Calculated properties

amorphous SiO2 of ordinary density, built by bond switching, one Ar atom, at one cell's lowest site, centred 2.89 Å from the nearest atom of the undisturbed glass, closest contact Ar to O 2.98 Å; PBE0-D3(BJ) on r²SCAN+rVV10 geometries (remark: not checked against measurements; the glass is a bond-switching model); solution energy (from the free gas, negative if bound): -0.12 eV